r²SCAN+rVV10 run on HfSeS in P3m1 finished: formation energy = -1.67 eV per atom